Compound	Space group	Case	Functional	Remark	Result
beta-SiC	-	Sb–vacancy defect pair (Sb_Si–V_Si), in the most stable geometry along its diffusion pathway	DFT (PBEsol)	not checked against measurements	defect relaxation volume for q = 0 -1.8 Å^3
hafnon (HfSiO4)	-	interstitial As, in the most stable geometry along its diffusion pathway	DFT (r2SCAN)	a rival form or path lies close; not checked against measurements	defect relaxation volume in charge state +3 at E_F = E_VBM 17.4 Å^3; relaxation volume for q = +3, E_F at the CBM 29.3 Å^3
iPrOH/clean Pt(111)	-	intact molecule, surface coverage 0.94 nm^-2	vdW-DF2	the same calculation in r2SCAN+rVV10 missed its lab check	adsorption energy (negative if bound) -0.56 eV
reaction Ru(MeCp)2* → Ru(MeCp)* + (MeCp)* on Ru(0001) precovered with 10.1 H per nm²	-	surface cell area 1.59 nm²	optB88-vdW//rev-vdW-DF2	the same calculation in rev-vdW-DF2 missed its lab check on clean surfaces' barriers; the search may have missed a lower arrangement of the layer; DFT didn't follow the whole path	activation energy from the adsorbed reactant 1.47 eV; E_TS − E(gas-phase reactant) 0.36 eV
Ru2Al3	I4/mmm	substitutional Rh on the Al site, most stable of the symmetry-inequivalent sites	DFT (r2SCAN)	not checked against measurements	heat of solution of rhodium (references: bulk Rh and bulk Al) 1.93 eV
HfO2	Pca2_1	C–C defect pair (C_O–C_O), charge +1, spin 1/2, on the O site with 4 Hf at a mean 2.18 Å and the O site with 4 Hf at a mean 2.18 Å, about C1 symmetry, nucleus: O with 4 Hf at 2.12 to 2.26 Å, 2.82 Å from the atom with the most spin	hybrid DFT (HSE06)	the electron may be partly the host's own	¹⁷O HFC principal value A_ii (lowest in magnitude) -4.33 MHz; intermediate-magnitude principal value of the ¹⁷O hyperfine tensor -4.41 MHz; oxygen-17 hyperfine interaction tensor eigenvalue farthest from zero -11.3 MHz; core correction A_1c to the ¹⁷O Fermi-contact hyperfine coupling 1.58 MHz
H-covered Ge(001)-2×1	-	reaction SiH3(g) + H* → SiH4(g) (abstraction by a radical) at a surface Sn atom next to Ge, 2.56 nm² cell	rev-vdW-DF2//r2SCAN+rVV10	r2SCAN+rVV10 missed its lab check on barriers; no saddle was found	overall barrier height, largest energy difference between any state and a later, higher one, counting desorption 0.20 eV
ZrSiO4	I41/amd	N on O's site next to N on O's site, charge +1, spin 1/2, about C1 symmetry	r2SCAN on HSE06 geometries	a lower, rearranged state exists	sum of N atomic spin populations 0.82 electrons; sum of O atomic spin populations 0.10 electrons; sum of Si atomic spin populations 0.04 electrons; sum of Zr atomic spin populations 0.04 electrons
clean (111) surface of iridium	-	band of the bend of CH bonded to two C and Ir (mixed with the C-C stretch of CH bonded to two C and Ir; bend of CH bonded to two C and Pt; the 4th highest in wavenumber of 6 such; one mode per cell) at the reacting site after the step Pt(MeCp)Me3 → Pt(MeCp)Me2* + Me*, cell area 1.0 nm²	rev-vdW-DF2	not checked against measurements; other bonds also changed, which the equation doesn't show; the product may have lower forms	infrared band strength per cell for out-of-plane polarisation 0.0 km/mol
α-cristobalite SiO2(101) with 4.9 Q³ silanols/nm²	-	Al atom (in C4H10AlO3; bonded to O and C, and to 2 O of the surface) of the adsorbed product of the step O-AlEt2* + O3 → O-AlEt(OOOEt)* (earlier: AlEt3 monomer binds at O-H and loses Et as C2H6), θ = 0.61 nm⁻²	HSE06 ΔSCF on r2SCAN+rVV10 geometries	its lab check passed, but had no case like this; its calibration, in a metal, may not carry over; the product may have lower forms	Al 2p3/2 core ionization energy (relative to the vacuum level of the surface with no adsorbate, calibrated using one experimental peak) 79.44 eV
Si(100)(2×1) with two H atoms per dimer (one on each Si)	-	etch step (*Si)2(*SiH)Si• + F2(g) → (*Si)2(*SiH)SiF + F(g) (the dangling bond taking F from F2), 1.18 nm² surface cell	HSE06-D3(BJ)//r2SCAN+rVV10	not checked against measurements; other bonds change too	E(separated products) − E(separated reactants) -4.17 eV; adsorbed product complex energy with respect to the isolated reactants -7.99 eV; desorption energy E_des of the volatile product 3.82 eV
a-InGaZnO (In:Ga:Zn = 2:3:1)	-	O atom (bonded to 1 In and 2 Ga; to 2 In and 1 Ga without the defect; 2.40 Å from the defect) at interstitial H (charge -1; as H on metal; nearest metals Zn at 1.7 Å, Ga at 2.0 Å, In at 2.2 Å, In at 2.3 Å and Zn at 2.9 Å)	DFT (r2SCAN)	not checked against measurements; a learned potential made the glass; usually not the lowest form at this charge; without the cell's charged background, about 0.2 eV higher per unit of positive charge; with the core hole its sign may differ	O 1s binding energy shift in the initial-state approximation, relative to the O mean in the pristine film -0.32 eV; O 1s BE shift (initial state only, same atom, defective minus pristine) 0.18 eV
O vacancy plus added NH near the interface between amorphous SiO2 and the amorphous InGaZnO4 beneath it	-	distance from interface 2 into the amorphous InGaZnO4: 0.7 Å	TASK	one site in one model; one charge is only metastable; the glass itself may hold the carrier; the passivant doesn't stay bonded at the defect; the same calculation in HSE06 missed its lab check	(+1/0) charge transition level above the VBM of amorphous InGaZnO4 -0.16 eV
NiCl2* → NiCl* + Cl* on the Ni-terminated (100) surface of δ-Ni2Si (b < a < c setting) with 7.6 CH3/nm² preadsorbed	-	surface cell area 1.05 nm²	RPBE//rev-vdW-DF2	the surface itself rearranges; the layer rearranges into a higher form than its reference, and a lower one may exist; the saddle has no imaginary mode on a rigid slab; the search may have missed a lower arrangement of the layer	reverse reaction barrier with respect to separately adsorbed products 0.85 eV
Al2O3 (amorphous, 7.2 surface OH per nm²)	-	C atom (bonded to 2 H and 2 C; C-C 1.52 to 1.53 Å) of intact adsorbed BuPO3H2, θ = 0.45 nm⁻²	r2SCAN on r2SCAN+rVV10 geometries	one small patch, and a learned potential made the glass; the surface is metastable, as it has a lower form	Bader atomic charge q(C) in the electronic ground state 0.03 e; Bader charge of C with the core hole (hole charge included) -1.08 e; core-hole-induced increase in the adsorbate's Bader electron count (overestimates CT) 0.08
one additional F atom incorporated in an amorphous Ta2N matrix	-	2.07, 2.09 and 2.51 Å from nearby tantalum atoms, at one cell's lowest-energy site	DFT (r2SCAN)	a most stable site has a host atom moved to another place, and a lower one may have been missed; a learned potential made the glass	F vibrational frequency (frozen host, lowest of three modes) 187 cm^-1; intermediate of the three vibrational eigenfrequencies of the F atom in a static host 383 cm^-1; fluorine vibrational wavenumber in the fixed host (highest of three modes) 450 cm^-1
Ir solute at the Σ3 (111)[1-10] STGB in fcc Cu	-	lowest-energy site, one solute atom per 0.66 nm²	DFT (r2SCAN)	-	shortest Ir-Cu distance from the solute 2.56 Å; net Bader charge of the Ir solute -0.67 e; V_Voronoi of the Ir solute 11.9 Å^3
a-InGaZnO (In:Ga:Zn = 1:3:2)	-	Ga atom (bonded to 4 O; 2.67 Å from the defect) at interstitial H (charge +1; as a hydroxyl; nearest metals Ga at 2.4 Å, Zn at 2.6 Å, Ga at 2.7 Å, Ga at 2.9 Å and Zn at 3.0 Å)	DFT (r2SCAN)	not checked against measurements; a learned potential made the glass; without the cell's charged background, about 0.2 eV higher per unit of positive charge; with the core hole its sign may differ	Ga 1s binding energy shift in the initial-state approximation, relative to the Ga mean in the pristine film 0.39 eV; Ga 1s BE shift (initial state only, same atom, defective minus pristine) 0.12 eV
non-crystalline In-Ga oxide of metal composition In:Ga = 2:1	-	In atom (with a share of the trapped electrons; neighbours O at 2.16, 2.21, 2.39 and 2.52 Å; nearest metal In at 3.09 Å; 2.83 Å from the defect) at interstitial H (charge -1; as a hydroxyl; nearest metals In at 2.5 Å, Ga at 2.7 Å, In at 2.8 Å, In at 2.8 Å and Ga at 2.9 Å)	LAK on r2SCAN geometries	such values missed their lab check, which had only other elements; a learned potential made the glass; it may ionize in a larger cell; metals trap two of the electrons, and in HSE06 such forms are almost never as stable as charge +1; includes a lasting rearrangement of the glass	C_Q (e²qQ/h) of ¹¹⁵In -331 MHz; electric field gradient asymmetry parameter 0.43
gaseous n-C4F9	-	name: nonafluorobutyl radical	G0W0@ωB97X-D3(BJ)//ωB97X-D3(BJ)	not checked against measurements	ionization energy of occupied level 1, counted from the highest, degenerate levels grouped 10.5 eV; ionization energy of occupied level 2, counted from the highest, degenerate levels grouped 13.7 eV; ionization energy of occupied level 3, counted from the highest, degenerate levels grouped 15.3 eV; ionization energy of occupied level 4, counted from the highest, degenerate levels grouped 16.0 eV; ionization energy of occupied level 5, counted from the highest, degenerate levels grouped 16.2 eV; ionization energy of occupied level 6, counted from the highest, degenerate levels grouped 16.5 eV
reaction Ru(dmbd)(CO)3* → Ru(CO)3* + dmbd* on Al/Ru-terminated RuAl(110)	-	dmbd: 2,3-dimethylbutadiene	rev-vdW-DF2	this method missed its lab check; only an estimate, as no saddle converged	activation energy from the adsorbed reactant 1.29 eV; E_TS − E(gas-phase reactant) -1.75 eV
amorphous In-Ga oxide (In:Ga = 1:1)	-	In atom (bonded to 6 O at 2.16 to 2.24 Å), defect-free, quenched sample 6	DFT (r2SCAN)	such values missed their lab check, which had only other elements; a learned potential made the glass; the sign means little, as η is near 1	C_Q (e²qQ/h) of ¹¹⁵In -83 MHz; electric field gradient asymmetry parameter 0.95
otherwise clean AlAs(110)	-	reaction SiH3* → SiH2* + H* (decomposition of an adsorbed fragment; the group's H moves to a surface Al atom that is two bonds from its site, and its Si atom bonds to a surface As atom that is three or more bonds from its site) at two bonded surface atoms (Al-SiH3 and As-H), 1.36 nm² supercell	HSE06-D3(BJ)//r2SCAN+rVV10	not checked against measurements	reaction energy ΔE 0.02 eV; reaction energy (to the product, at the best site found) -0.14 eV
GaN:Hf (P63mc, [Hf] = 2.7×10²¹ cm⁻³, 6.25% of Ga sites)	-	periodic dopants in the neutral charge state, lattice vectors of the r2SCAN-relaxed undoped host	DFT (r2SCAN)	not checked against measurements	spin–orbit coupling (SOC) contribution to the Fermi level position above the conduction band bottom for rigid-band filling of the pure host to the same electron density -0.001 eV
gaseous Rh(SiH3)(CO)3	-	name: tricarbonyl(silyl)rhodium	G0W0@ωB97X-D3(BJ)//ωB97X-D3(BJ)	not checked against measurements	ionization energy of occupied level 13, counted from the highest, degenerate levels grouped 19.5 eV; ionization energy of occupied level 14, counted from the highest, degenerate levels grouped 19.8 eV; ionization energy of occupied level 15, counted from the highest, degenerate levels grouped 35.5 eV
TaSi2	P6_222	solute Rh atoms, rich limits from the elemental reference phases or the onset of spontaneous vacancy formation, neglecting secondary compound phases	DFT (r2SCAN)	not checked against measurements	Q_int (equilibrium, Ta-rich, from the most stable site) 4.16 eV; Q_int (equilibrium, Si-rich, from the most stable site) 4.46 eV
AlSb	F-43m	O_Sb at the Sb core of the 90° Shockley partial dislocation, Burgers vector 1/6⟨112⟩, line along ⟨110⟩, glide plane (111), core structure: glide set, with the double-period reconstruction, one defect per 17.5 Å of line	HSE06 on r2SCAN geometries	the same calculation in r2SCAN missed its lab check in Si; includes the potential of a charged line, which depends on the cell	dislocation binding energy of the defect with charge -1, positive if attractive 2.40 eV
Al(CH3)Cl adsorbed on Al-terminated NiAl(100)	-	-	optB88-vdW//rev-vdW-DF2	the same calculation in rev-vdW-DF2 missed its lab check	ΔE_form (ref. Al(s), CH4(g), HCl(g), H2(g)) -2.26 eV
hexagonal La2O3	P-3m1	substitutional Zn on the La site, charge 0, spin 1/2, about Cs symmetry, nucleus: La with 7 O at 2.34 to 2.79 Å, 2.75 Å from the atom with the most spin, mean of 2 alike	PBEsol on HSE06 geometries	a lower, rearranged state exists	N↑ − N↓ in the atom's Voronoi cell -0.005 electrons
MgZn7Se8	F-43m	Sn on Mg's site, an ordered alloy	r2SCAN with HSE06 band edges	such peaks were too low in GaN	emission maximum assuming radiative hole capture by a center of charge +1 0.87 eV
MoS2 monolayer with an H adatom density of 2.9 nm⁻²	-	removal of one surface atom as SH(g), 1.40 nm² surface cell	HSE06//r2SCAN+rVV10	not checked against measurements; a rebuilt layer, which a real surface needn't reach; an upper bound	removal energy at the easiest site found, with any ligands taken from the surface 0.52 eV
bare Nb(110)	-	ordered monolayer of the thiol C4H10S (R-SH → RS* + ½ H2, R = butyl), 3.72 molecules per nm², 2 per cell	rev-vdW-DF2	this kind of calculation missed its lab check; such tilts were far too large	average angle between the molecular tails and the surface normal 48.5 °